Relaxed structures from a DFT study of O2 adsorbed on Al-terminated Ni2Al3(10-11)

They can include metastable forms and reference structures, such as a clean host or a free molecule. Learned potentials proposed many of the starting structures, and made any amorphous part.

A slab (Al60Ni30O2), relaxed in rev-vdW-DF2 with the first 50 atoms held:
92
Lattice="11.7163 0 0 -5.5533 10.3166 0 0 0 22.5" pbc="T T F"
Al 5.361 1.13 6
Al 1.908 3.193 6
Al -1.546 5.256 6
Al 6.716 7.32 6
Al 3.262 9.383 6
Al 2.685 0.572 6.107
Al 8.154 1.882 6.054
Al -0.769 2.635 6.107
Al 4.7 3.946 6.054
Al 7.493 4.698 6.107
Al 1.246 6.009 6.054
Al 4.039 6.762 6.107
Al -2.208 8.072 6.054
Al 0.585 8.825 6.107
Al 6.055 10.136 6.054
Ni 9.837 0.777 7.418
Ni 6.383 2.841 7.418
Ni 2.929 4.904 7.418
Ni -0.524 6.967 7.418
Ni -3.978 9.031 7.418
Ni 7.162 0.221 7.528
Ni 3.708 2.284 7.528
Ni 0.254 4.348 7.528
Ni -3.2 6.411 7.528
Ni 5.063 8.474 7.528
Al 2.598 0.427 8.839
Al -0.856 2.49 8.839
Al 7.407 4.553 8.839
Al 3.953 6.617 8.839
Al 0.499 8.68 8.839
Al 5.391 1.179 8.892
Al 8.184 1.932 8.946
Al 1.937 3.243 8.892
Al 4.73 3.995 8.946
Al -1.517 5.306 8.892
Al 1.276 6.059 8.946
Al 6.746 7.369 8.892
Al -2.178 8.122 8.946
Al 3.292 9.433 8.892
Al 6.085 10.185 8.946
Ni 7.074 0.074 10.257
Ni 3.62 2.138 10.257
Ni 0.166 4.201 10.257
Ni -3.287 6.264 10.257
Ni 4.975 8.328 10.257
Ni 0.945 1.582 10.366
Ni 9.207 3.645 10.366
Ni 5.753 5.708 10.366
Ni 2.299 7.771 10.366
Ni -1.155 9.835 10.366
Al 1.207 5.943 11.644
Al 2.61 0.472 11.738
Al 5.409 1.236 11.712
Al 8.099 1.764 11.701
Al -0.849 2.481 11.69
Al 4.651 3.866 11.654
Al 7.427 4.619 11.749
Al -1.467 5.355 11.731
Al 3.958 6.605 11.718
Al -2.272 7.988 11.654
Al 0.541 8.719 11.723
Al 6.016 10.066 11.654
Al 1.957 3.304 11.754
Al 6.748 7.412 11.78
Al 3.339 9.465 11.792
Ni 6.452 2.897 13.141
Ni 9.115 3.505 13.056
Ni -1.233 9.67 13.119
Ni -0.47 7.075 13.214
Ni 2.197 7.584 13.249
Ni 0.828 1.383 13.291
Ni 2.982 4.982 13.336
Ni 5.679 5.504 13.273
Ni -3.933 9.091 13.277
Ni 9.863 0.917 13.376
Al 5.428 1.098 14.368
Al -0.69 2.848 14.375
Al 2.147 3.024 14.409
Al 4.654 3.679 14.433
Al -1.735 5.364 14.373
Al 0.993 5.63 14.395
Al 4.185 6.971 14.424
Al 5.801 9.703 14.39
Al 2.757 0.513 14.508
Al 6.912 7.159 14.47
Al -2.244 7.952 14.5
Al 0.547 8.817 14.527
Al 3.089 9.504 14.496
Al 8.1 1.934 14.744
Al 7.493 4.483 14.742
O -0.274 4.483 15.156
O 7.84 3.216 15.933

A slab (Al60Ni30O2), relaxed in rev-vdW-DF2 with the first 50 atoms held:
92
Lattice="11.7163 0 0 -5.5533 10.3166 0 0 0 22.5" pbc="T T F"
Al 5.361 1.13 6
Al 1.908 3.193 6
Al -1.546 5.256 6
Al 6.716 7.32 6
Al 3.262 9.383 6
Al 2.685 0.572 6.107
Al 8.154 1.882 6.054
Al -0.769 2.635 6.107
Al 4.7 3.946 6.054
Al 7.493 4.698 6.107
Al 1.246 6.009 6.054
Al 4.039 6.762 6.107
Al -2.208 8.072 6.054
Al 0.585 8.825 6.107
Al 6.055 10.136 6.054
Ni 9.837 0.777 7.418
Ni 6.383 2.841 7.418
Ni 2.929 4.904 7.418
Ni -0.524 6.967 7.418
Ni -3.978 9.031 7.418
Ni 7.162 0.221 7.528
Ni 3.708 2.284 7.528
Ni 0.254 4.348 7.528
Ni -3.2 6.411 7.528
Ni 5.063 8.474 7.528
Al 2.598 0.427 8.839
Al -0.856 2.49 8.839
Al 7.407 4.553 8.839
Al 3.953 6.617 8.839
Al 0.499 8.68 8.839
Al 5.391 1.179 8.892
Al 8.184 1.932 8.946
Al 1.937 3.243 8.892
Al 4.73 3.995 8.946
Al -1.517 5.306 8.892
Al 1.276 6.059 8.946
Al 6.746 7.369 8.892
Al -2.178 8.122 8.946
Al 3.292 9.433 8.892
Al 6.085 10.185 8.946
Ni 7.074 0.074 10.257
Ni 3.62 2.138 10.257
Ni 0.166 4.201 10.257
Ni -3.287 6.264 10.257
Ni 4.975 8.328 10.257
Ni 0.945 1.582 10.366
Ni 9.207 3.645 10.366
Ni 5.753 5.708 10.366
Ni 2.299 7.771 10.366
Ni -1.155 9.835 10.366
Al 1.218 5.933 11.644
Al -2.262 7.982 11.64
Al 6.004 10.07 11.645
Al 2.61 0.459 11.722
Al 5.416 1.233 11.682
Al 8.1 1.784 11.684
Al -0.846 2.501 11.719
Al 4.628 3.86 11.682
Al 7.428 4.59 11.708
Al 3.965 6.63 11.723
Al 0.527 8.714 11.725
Al 1.953 3.291 11.791
Al -1.475 5.345 11.751
Al 6.759 7.418 11.768
Al 3.326 9.477 11.79
Ni 6.407 2.917 13.065
Ni 0.845 1.39 13.239
Ni 9.114 3.496 13.173
Ni 5.669 5.531 13.21
Ni 2.183 7.601 13.239
Ni -1.269 9.632 13.164
Ni -0.459 7.032 13.25
Ni -3.949 9.121 13.27
Ni 9.816 0.939 13.373
Ni 3.069 4.968 13.368
Al 5.396 1.098 14.321
Al -0.657 2.78 14.446
Al -1.567 5.264 14.437
Al 1.088 5.654 14.394
Al 4.117 6.943 14.442
Al -2.358 7.816 14.424
Al 5.8 9.816 14.391
Al 2.749 0.573 14.492
Al 2.09 3.105 14.489
Al 7.525 4.723 14.533
Al 6.74 7.29 14.464
Al 0.539 8.827 14.512
Al 3.07 9.531 14.491
Al 7.915 1.975 14.673
Al 4.81 3.764 14.686
O 7.293 3.467 15.904
O 5.798 3.528 16.238

A slab (Al60Ni30O2), relaxed in rev-vdW-DF2 with the first 50 atoms held:
92
Lattice="11.7163 0 0 -5.5533 10.3166 0 0 0 22.5" pbc="T T F"
Al 5.361 1.13 6
Al 1.908 3.193 6
Al -1.546 5.256 6
Al 6.716 7.32 6
Al 3.262 9.383 6
Al 2.685 0.572 6.107
Al 8.154 1.882 6.054
Al -0.769 2.635 6.107
Al 4.7 3.946 6.054
Al 7.493 4.698 6.107
Al 1.246 6.009 6.054
Al 4.039 6.762 6.107
Al -2.208 8.072 6.054
Al 0.585 8.825 6.107
Al 6.055 10.136 6.054
Ni 9.837 0.777 7.418
Ni 6.383 2.841 7.418
Ni 2.929 4.904 7.418
Ni -0.524 6.967 7.418
Ni -3.978 9.031 7.418
Ni 7.162 0.221 7.528
Ni 3.708 2.284 7.528
Ni 0.254 4.348 7.528
Ni -3.2 6.411 7.528
Ni 5.063 8.474 7.528
Al 2.598 0.427 8.839
Al -0.856 2.49 8.839
Al 7.407 4.553 8.839
Al 3.953 6.617 8.839
Al 0.499 8.68 8.839
Al 5.391 1.179 8.892
Al 8.184 1.932 8.946
Al 1.937 3.243 8.892
Al 4.73 3.995 8.946
Al -1.517 5.306 8.892
Al 1.276 6.059 8.946
Al 6.746 7.369 8.892
Al -2.178 8.122 8.946
Al 3.292 9.433 8.892
Al 6.085 10.185 8.946
Ni 7.074 0.074 10.257
Ni 3.62 2.138 10.257
Ni 0.166 4.201 10.257
Ni -3.287 6.264 10.257
Ni 4.975 8.328 10.257
Ni 0.945 1.582 10.366
Ni 9.207 3.645 10.366
Ni 5.753 5.708 10.366
Ni 2.299 7.771 10.366
Ni -1.155 9.835 10.366
Al 8.099 1.813 11.648
Al 1.212 5.928 11.645
Al 5.996 10.064 11.642
Al 2.618 0.466 11.723
Al 5.427 1.215 11.74
Al -0.859 2.509 11.714
Al 4.638 3.841 11.688
Al 3.961 6.641 11.718
Al 6.772 7.431 11.727
Al -2.252 7.982 11.65
Al 0.513 8.689 11.703
Al 1.952 3.292 11.764
Al 7.448 4.595 11.753
Al -1.474 5.342 11.768
Al 3.309 9.478 11.78
Ni 5.674 5.543 13.119
Ni 0.833 1.401 13.205
Ni 6.397 2.927 13.213
Ni 2.19 7.572 13.245
Ni -3.929 9.116 13.238
Ni -1.267 9.653 13.192
Ni 9.879 0.873 13.296
Ni 9.07 3.458 13.28
Ni 3.008 4.971 13.296
Ni -0.462 7.055 13.273
Al 5.246 1.201 14.41
Al 7.914 1.575 14.405
Al -0.671 2.782 14.438
Al 1.043 5.638 14.39
Al 6.756 7.272 14.388
Al -2.351 7.844 14.447
Al 0.642 8.964 14.43
Al 5.899 9.848 14.413
Al 2.684 0.564 14.507
Al 2.032 3.116 14.452
Al -1.652 5.293 14.459
Al 4.121 6.792 14.478
Al 3.277 9.347 14.487
Al 4.676 3.883 14.672
Al 7.409 4.622 14.662
O 5.243 4.453 16.284
O 6.719 4.464 16.32

A slab (Al60Ni30O2), relaxed in rev-vdW-DF2 with the first 50 atoms held:
92
Lattice="11.7163 0 0 -5.5533 10.3166 0 0 0 22.5" pbc="T T F"
Al 5.361 1.13 6
Al 1.908 3.193 6
Al -1.546 5.256 6
Al 6.716 7.32 6
Al 3.262 9.383 6
Al 2.685 0.572 6.107
Al 8.154 1.882 6.054
Al -0.769 2.635 6.107
Al 4.7 3.946 6.054
Al 7.493 4.698 6.107
Al 1.246 6.009 6.054
Al 4.039 6.762 6.107
Al -2.208 8.072 6.054
Al 0.585 8.825 6.107
Al 6.055 10.136 6.054
Ni 9.837 0.777 7.418
Ni 6.383 2.841 7.418
Ni 2.929 4.904 7.418
Ni -0.524 6.967 7.418
Ni -3.978 9.031 7.418
Ni 7.162 0.221 7.528
Ni 3.708 2.284 7.528
Ni 0.254 4.348 7.528
Ni -3.2 6.411 7.528
Ni 5.063 8.474 7.528
Al 2.598 0.427 8.839
Al -0.856 2.49 8.839
Al 7.407 4.553 8.839
Al 3.953 6.617 8.839
Al 0.499 8.68 8.839
Al 5.391 1.179 8.892
Al 8.184 1.932 8.946
Al 1.937 3.243 8.892
Al 4.73 3.995 8.946
Al -1.517 5.306 8.892
Al 1.276 6.059 8.946
Al 6.746 7.369 8.892
Al -2.178 8.122 8.946
Al 3.292 9.433 8.892
Al 6.085 10.185 8.946
Ni 7.074 0.074 10.257
Ni 3.62 2.138 10.257
Ni 0.166 4.201 10.257
Ni -3.287 6.264 10.257
Ni 4.975 8.328 10.257
Ni 0.945 1.582 10.366
Ni 9.207 3.645 10.366
Ni 5.753 5.708 10.366
Ni 2.299 7.771 10.366
Ni -1.155 9.835 10.366
Al 1.211 5.934 11.649
Al 6.006 10.069 11.649
Al 2.608 0.462 11.721
Al 5.425 1.237 11.723
Al 8.079 1.788 11.713
Al -0.853 2.48 11.684
Al 4.653 3.834 11.713
Al -1.461 5.348 11.744
Al 3.943 6.615 11.684
Al 6.756 7.438 11.744
Al -2.262 7.981 11.673
Al 0.525 8.705 11.721
Al 1.955 3.294 11.782
Al 7.456 4.636 11.81
Al 3.328 9.472 11.782
Ni 9.134 3.486 13.086
Ni 5.648 5.568 13.086
Ni 0.831 1.398 13.229
Ni 6.442 2.939 13.22
Ni 2.191 7.584 13.229
Ni -1.237 9.697 13.153
Ni 9.89 0.892 13.312
Ni 3.006 5.005 13.313
Ni -0.486 7.063 13.277
Ni -3.912 9.11 13.277
Al 5.393 1.184 14.378
Al -0.687 2.877 14.382
Al -1.9 5.37 14.377
Al 0.984 5.63 14.386
Al 4.214 6.949 14.382
Al 6.983 7.062 14.377
Al 5.845 9.725 14.386
Al 2.738 0.617 14.487
Al 2.011 3.143 14.478
Al -2.248 8.005 14.532
Al 0.601 8.894 14.486
Al 3.169 9.45 14.478
Al 8.147 1.827 14.694
Al 4.656 3.914 14.694
Al 7.206 4.215 15.346
O 8.17 2.934 16.048
O 5.622 4.458 16.047
